ωB97M-V//r2SCAN+rVV10 with a CCSD(T) cluster correction predicts that the reaction N-H* + SiMe3Cl → N-SiMe2Cl* + CH4 (first ligand exchange) on (0001) surface of β-Si₃N₄ covered by 6.0 NH₂ and 6.0 NH per nm² (A = 1.50 nm² per surface cell) (remark: not checked against measurements) has a ΔE_ads before reaction (negative if bound) of -0.47 eV, an energy of the separated products relative to the separated reactants of -1.12 eV, an energy of the adsorbed products relative to the separated reactants, before desorption of -1.29 eV and a desorption energy of the volatile product of 0.17 eV.

HSE gives Sn₂AuLi₂ (I4₁/amd, tetragonal) (r²SCAN geometry) a resistivity–mean free path product for transport along a, constant-λ approximation of 17.1 ×10⁻¹⁶ Ω m², a ρ₀λ product along c (constant mean free path approximation) of 25.4 ×10⁻¹⁶ Ω m² and a ρλ (constant λ, from direction-averaged σ) of 19.2 ×10⁻¹⁶ Ω m².

r2SCAN+rVV10 predicts that Si₂Cl₆/Cu(111), clean surface (adsorbed without dissociation, 1.14/nm²) (remark: this method missed its lab check; at best metastable, as a reacted form is lower in r2SCAN+rVV10) has an energy of adsorption, negative when adsorption is favorable of -0.67 eV.

r2SCAN+rVV10 gives the etch step *Al + *OH + HF(g) → *Al-F + H2O(g) (HF turning OH into H2O; once the site has reacted with 1 HF) on bare α-Al2O3(0001) (1.37 nm² cell) (remark: the saddle covers only a later part of the step) a Bader charge of the reacting O atom at the transition state of -1.49 e, a Bader charge of the reacting F atom at the transition state of -0.79 e and a Bader charge of the reacting H atom at the transition state of 0.69 e.

HSE06 on r2SCAN geometries gives an O atom (bonded to 2 Ga and 1 Zn; 3.60 Å from the defect) at interstitial H (charge -1; as H on metal; nearest metals Ga at 1.6 Å, Ga at 2.5 Å, In at 2.7 Å, Ga at 3.2 Å and Ga at 3.8 Å) in InGaZnO₄ (amorphous, low density, 5.24 g/cm³) (remark: such values missed their lab check; a learned potential made the glass; usually not the lowest form at this charge) a nuclear quadrupole coupling constant C_Q of ¹⁷O of 5.41 MHz.

r2SCAN+rVV10//rev-vdW-DF2 predicts that Mo(CH₂CHCH₂)* → Mo(CH₂CHCH)* + H* on Mo(110) (remark: this method puts whole depositions too far uphill) has a reaction energy for separately adsorbed reactants and products of -0.29 eV.

r2SCAN+rVV10 gives thiophene adsorbed on bare RuAl(110) (adsorbed without dissociation, 1.00/nm²) (remark: at best metastable, as a reacted form is lower in r2SCAN+rVV10) an energy cost of deforming the surface to its adsorbed geometry of 0.56 eV, an adsorbate deformation energy of 3.16 eV, an interaction energy between the deformed adsorbate and the deformed surface of -5.94 eV and an adsorption energy contribution from nonlocal vdW correlation of -0.58 eV.

RPBE ΔSCF on r2SCAN+rVV10 geometries predicts that a C atom (bonded to H, 2 C and Ru, and to Ti of the surface) of intact adsorbed (benzene)(1,3-cyclohexadiene)ruthenium on bare TiN(100) surface (surface concentration Γ = 0.86 nm⁻²) (remark: its lab check passed, but had no case like this; partly dissociated, with a bond stretched by over 18%) has a BE(C 1s) relative to the Fermi edge with single-line experimental calibration of 284.96 eV.

ωB97M-V/SMD//B3LYP-D4 with no outer waters and a literature proton hydration energy predicts that the aqueous equilibrium [AuCl3(H2O)] ⇌ [AuCl3(OH)]⁻ + H⁺ (remark: this method missed its lab check; the method's mean absolute error on like measurements is 4.1 log units) has an acid dissociation exponent at 25 °C of -4.2 and a ΔrG⦵(25 °C) of -24.2 kJ/mol.

r²SCAN predicts that non-polar orthorhombic (Pbcn) HfO2 with Lu on 12.5% of the cation sites and Nb on 12.5% of the cation sites (stress-free, one quasi-random Hf24Lu4Nb4O64 cell) (remark: not checked against measurements) has a theoretical band gap (counting any defect levels) of 3.90 eV.

RPBE predicts that interstitial H at the IrAl(110)/Ta-terminated WC-type TaN(0001) interface (A = 1.14 nm² per solute, coincidence lattice of 9:16 surface meshes, azimuthal rotation 5.9°, TaN strained by -0.4% and -4.2%) (remark: the same calculation in r2SCAN missed its lab check; an idealized interface, with no sites tried inside the TaN; the conductor would break within itself first) has a ΔW_sep per solute atom (Rice-Wang), solute on the IrAl fracture surface, negative for embrittlement of -0.76 eV.

transition-state theory on r2SCAN+rVV10 (no better than guessing on published processes) predicts that the initial uptake of dimethylbis(methylcyclopentadienyl)hafnium with no inhibitor on amorphous Si3N4 with 4.3 NH2 and 4.3 NH per nm² versus amorphous SiO2 with 4.1 OH per nm² (precursor at 10 Pa) (remark: this method missed its lab check on sticking probabilities; first steps on ideal surfaces, not a film's selectivity; one patch of a glass that a learned potential made; the slab has a lower form; this approach missed its lab check on selectivity) has a log10(R_Si₃N₄/R_SiO₂) for uptake at 150 °C of -8.4, a log10(R_Si₃N₄/R_SiO₂) for uptake at 250 °C of -7.0 and a log10(R_Si₃N₄/R_SiO₂) for uptake at 350 °C of -6.1.

HSE06-D3(BJ)//r2SCAN+rVV10 predicts that the etch step (*Ge)2GeCl2 → the surface without it + GeCl2(g) (GeCl2 leaving; once the site has reacted with 1 HCl) on Ge(100)-(2×1) surface with every surface dimer terminated by one Cl per atom (surface area of 1.28 nm² per cell) (remark: r2SCAN+rVV10 missed its lab check on barriers; a lower path may exist; includes the strain of a crowded layer) has an Ea of 1.59 eV, a barrier for the reverse step, starting from an intermediate of 0.73 eV and an overall barrier including desorption (largest rise from any state to a later one) of 2.12 eV.

LAK on r2SCAN geometries gives an In atom (bonded to 6 O; 3.89 Å from the defect) at interstitial H (charge -1; as a hydroxyl; nearest metals In at 2.7 Å, In at 2.8 Å, In at 2.9 Å, In at 3.0 Å and In at 3.1 Å) in In₂O₃ in the amorphous phase (remark: such values missed their lab check, which had only other elements; a learned potential made the glass; it may ionize in a larger cell; metals trap two of the electrons, and in HSE06 such forms are almost never as stable as charge +1) a C_Q(¹¹⁵In) of -84 MHz.

transition-state theory on r2SCAN+rVV10 gives the reaction TiCl4 → TiCl3* + Cl* on clean Ru(0001) surface (in-plane cell area 1.01 nm², pressure of the gas 10 Pa) (remark: this method missed its lab check on sticking probabilities; a higher saddle may lie on the way; other bonds change too; the product can fall back, so it assumes a further step that takes 1 s) a log10 of the net rate per site in s⁻¹ at 150 °C, for this reaction in the absence of competing ones of 0.8, a log10 of the net rate per site in s⁻¹ at 250 °C, for this reaction in the absence of competing ones of 0.8, a log10 of the net rate per site in s⁻¹ at 350 °C, for this reaction in the absence of competing ones of 0.8 and a log10 of the net rate per site in s⁻¹ at 450 °C, for this reaction in the absence of competing ones of 0.7.

transition-state theory on r2SCAN-D4//ωB97M-V gives the gas-phase reaction Ag(OEt) → Ag(OH) + C2H4 (remark: not checked against measurements; the program warned about an electronic state) a common logarithm of the unimolecular rate coefficient in the high-pressure limit (s⁻¹), 200 °C of -6.5, a common logarithm of the unimolecular rate coefficient in the high-pressure limit (s⁻¹), 300 °C of -3.1 and a common logarithm of the unimolecular rate coefficient in the high-pressure limit (s⁻¹), 400 °C of -0.7.